Calculated properties

| crystal | case | functional | remark | result |
|---|---|---|---|---|
| gaseous Ru(C2H4)(CO)3 | name: tricarbonyl(ethylene)ruthenium | G0W0@ωB97X-D3(BJ)//ωB97X-D3(BJ) | not checked against measurements | binding energy of occupied level 7 (counted from the highest, with levels of like energy grouped) 14.7 eV; binding energy of occupied level 8 (counted from the highest, with levels of like energy grouped) 14.8 eV; binding energy of occupied level 9 (counted from the highest, with levels of like energy grouped) 15.4 eV; binding energy of occupied level 10 (counted from the highest, with levels of like energy grouped) 15.9 eV; binding energy of occupied level 11 (counted from the highest, with levels of like energy grouped) 16.6 eV; binding energy of occupied level 12 (counted from the highest, with levels of like energy grouped) 18.6 eV |
| gaseous ZrPh(OMe)3 | name: trimethoxo(phenyl)zirconium | G0W0@ωB97X-D3(BJ)//ωB97X-D3(BJ) | not checked against measurements | binding energy of occupied level 7 (counted from the highest, with levels of like energy grouped) 12.0 eV; binding energy of occupied level 8 (counted from the highest, with levels of like energy grouped) 13.0 eV; binding energy of occupied level 9 (counted from the highest, with levels of like energy grouped) 13.9 eV; binding energy of occupied level 10 (counted from the highest, with levels of like energy grouped) 14.3 eV; binding energy of occupied level 11 (counted from the highest, with levels of like energy grouped) 14.9 eV; binding energy of occupied level 12 (counted from the highest, with levels of like energy grouped) 15.1 eV |
| gaseous Fe(C2H4)(CO)4 | name: tetracarbonyl(ethylene)iron | G0W0@ωB97X-D3(BJ)//ωB97X-D3(BJ) | not checked against measurements | binding energy of occupied level 7 (counted from the highest, with levels of like energy grouped) 14.1 eV; binding energy of occupied level 8 (counted from the highest, with levels of like energy grouped) 14.7 eV; binding energy of occupied level 9 (counted from the highest, with levels of like energy grouped) 14.7 eV; binding energy of occupied level 10 (counted from the highest, with levels of like energy grouped) 14.7 eV; binding energy of occupied level 11 (counted from the highest, with levels of like energy grouped) 15.5 eV; binding energy of occupied level 12 (counted from the highest, with levels of like energy grouped) 15.7 eV |
| gaseous CoH(CO)4 | name: tetracarbonylhydridocobalt | G0W0@ωB97X-D3(BJ)//ωB97X-D3(BJ) | not checked against measurements | binding energy of occupied level 7 (counted from the highest, with levels of like energy grouped) 16.6 eV; binding energy of occupied level 8 (counted from the highest, with levels of like energy grouped) 17.2 eV; binding energy of occupied level 9 (counted from the highest, with levels of like energy grouped) 19.2 eV; binding energy of occupied level 10 (counted from the highest, with levels of like energy grouped) 19.9 eV; binding energy of occupied level 11 (counted from the highest, with levels of like energy grouped) 35.2 eV |